{"compound": "cubic HfAg3NaS4", "space_group": "No. 215", "system": "point defect V_Ag^{0}, 36-atom simulation cell, with respect to the elemental phases", "method": "LDA", "remark": "doubtful: it includes the strain energy of another functional's geometry", "E_f [eV]": 1.3}
{"compound": "MnGaAl", "space_group": "P42/mmc", "method": "PBEsol+DMFT", "max. long-lived d moment (PM state) [Bohr magnetons]": 1.411, "maximum short-time (τ = 0) d-shell moment [Bohr magnetons]": 2.341}
{"compound": "(100)-oriented tetragonal Ir2LaGeP surface", "space_group": "No. 129", "system": "slab thickness = 6.2 Å", "method": "MS0", "remark": "doubtful: it includes the strain energy of another functional's geometry", "specific surface energy [J m⁻²]": 1.3}
{"compound": "Bi2Sb2TeSe5", "system": "atomically thin sheet", "method": "PBEsol+D3", "remark": "doubtful: it includes the strain energy of another functional's geometry", "mixing energy relative to isostructural BiSbTe3 and BiSbSe3 sheets [meV atom⁻¹]": 26.80}
{"compound": "orthorhombic SnZnAg2S4", "space_group": "No. 26", "method": "r2SCAN-L", "electron effective mass [mₑ]": 0.14}
{"compound": "MoAs2", "space_group": "C2/m", "system": "(010) surface, 6.6 Å film", "method": "r²SCAN", "density of states within about 0.2 eV of the Fermi energy [states/eV per atom]": 0.647}
{"compound": "(110)-oriented tetragonal VP surface", "space_group": "No. 109", "system": "slab thickness = 13.3 Å", "method": "r²SCAN", "mean nearest-neighbour (NN) spacing [Å]": 2.336, "slab thickness between the outermost nuclei [Å]": 12.41, "min. internuclear distance [Å]": 2.236}
{"compound": "orthorhombic Nb5B2P", "space_group": "No. 69", "method": "r²SCAN", "density of states within about 0.4 eV of the Fermi energy [states/eV per atom]": 0.264}